Simulation summary

formula, system, method, remark, ΔBE(In 3d) relative to the In mean in the defect-free film [eV]
low-density amorphous InGaZnO4 (5.53 g/cm³), "In atom (with a share of the trapped electrons; neighbours O at 2.06, 2.13, 2.29 and 2.40 Å; nearest metal In at 2.76 Å; 2.03 Å from the defect) at an O vacancy (charge 0; the missing O was bonded to 4 In; nearest metals In at 2.0 Å, In at 2.1 Å, In at 2.5 Å, In at 2.5 Å and Ga at 3.5 Å)", HSE06 ΔSCF on r2SCAN geometries, not checked against measurements; a learned potential made the glass, -0.38